Task: estimate the DFT-r2SCAN result for the MgCo₄Ga₃(112̄0) surface (R3̄m, no. 166) (slab thickness = 6.1 Å).
Answer: calculated band gap E_g 0.00 eV

Task: estimate the HISS result for the ScAl₂Si(100) surface (I4̄m2, no. 119) (slab thickness = 3.9 Å).
Answer: calculated band gap E_g 0.00 eV

Q: What does DFT-PBEsol give for the NiAg₈(110) surface (I4/mmm, no. 139) (slab thickness = 18.0 Å)?
A: The calculated band gap E_g is 0.00 eV.

Task: estimate the HISS+SOC result for Mg₂ZrO₄ (C2/m, no. 12).
Answer: calculated band gap E_g 6.45 eV

Task: estimate the DFT-HSE06 result for Ni₅AlSe₂ (I4/mmm, no. 139).
Answer: calculated band gap E_g 0.00 eV

Task: estimate the HISS result for the Cs₃Rb₂I₅(100) surface (C2/m, no. 12) (slab thickness = 22.9 Å).
Answer: calculated band gap E_g 4.16 eV

Task: estimate the HISS result for the Ta₃MoN₄(110) surface (P2/m, no. 10) (slab thickness = 10.0 Å).
Answer: calculated band gap E_g 0.00 eV

Q: What does HISS give for the (11-20) surface of RbCdInCl6 (P312) (6.7 Å film)?
A: The calculated band gap E_g is 5.48 eV.

Q: What does HISS give for the LiYS₂(001) surface (I4₁/amd, no. 141) (slab thickness = 11.0 Å)?
A: The calculated band gap E_g is 3.19 eV.

Q: What does DFT-HSE06 give for the RuFeIrSi(110) surface (F4̄3m, no. 216) (slab thickness = 6.2 Å)?
A: The calculated band gap E_g is 0.00 eV.

Q: What does LDA+U+SOC give for a thin film exposing the (110) face of SrLa₂ (thickness ~8 Å, Eu replacing the outermost Sr atoms)?
A: The calculated band gap E_g is 0.00 eV.

Task: estimate the DFT-HSE06 result for the (111) surface of MnIr3 (Pm-3m) (4.4 Å film).
Answer: calculated band gap E_g 0.00 eV

Q: What does DFT-HSE06 give for PtPd₅Ag₄ (P4/mmm, no. 123)?
A: The calculated band gap E_g is 0.00 eV.

Task: estimate the HSE03 result for the AgBiSF₂(100) surface (Cmcm, no. 63) (slab thickness = 7.6 Å) (remark: doubtful: the cells may differ in a second way, such as a distortion that only some of them made, so their differences needn't come from the stated change).
Answer: calculated band gap E_g 3.73 eV

Task: estimate the HSE06+D3(BJ) result for a 2D form of NbMn₂S₆ (C2/m, no. 12) (N = 2 layers).
Answer: calculated band gap E_g 0.00 eV

Task: estimate the DFT-HSE06 result for a thin film exposing the (001) face of TiPt₄ (~14 Å thick, indexed on the ordered crystal's axes, outermost Pt replaced by Au).
Answer: calculated band gap E_g 0.00 eV